Computed values

When the initial uptake of tetrakis(dimethylamido)hafnium with no inhibitor on Si0.5Ge0.5(100)-(2×1), with one H on each dimer atom versus amorphous HfO2 with 6.7 OH per nm² (precursor at 10 Pa) is calculated with transition-state theory on rev-vdW-DF2//r2SCAN+rVV10 (no better than guessing on published processes) (remark: this method missed its lab check on sticking probabilities; first steps on ideal surfaces, not a film's selectivity; one patch of a glass that a learned potential made; this approach missed its lab check on selectivity; uptake on H-terminated SiGe may be too low), the log10 of the uptake rate on H-terminated SiGe over that on HfO2 (150 °C) is -3.0, the log10 of the uptake rate on H-terminated SiGe over that on HfO2 (250 °C) is -3.7 and the log10 of the uptake rate on H-terminated SiGe over that on HfO2 (350 °C) is -3.9.